DFT results

Experimentally, SnO2 (rutile, P42/mnm) has a band gap of 3.7 eV. GGA-PBEsol gives SnO2 [P6222] a computed smallest direct gap of 2.021 eV. HSE06@PBE gives Zn4S3Te [Cm, no. 8] (at p = 4 GPa) a computed smallest direct gap of 1.865 eV. r²SCAN gives Ba2SrTi3O9 [Cm, no. 8] (ε_biax = -1% in the (001) plane) a computed smallest direct gap of 2.663 eV. PBE+rVV10L gives W2S3Se [P3m1, no. 156] a computed smallest direct gap of 1.385 eV.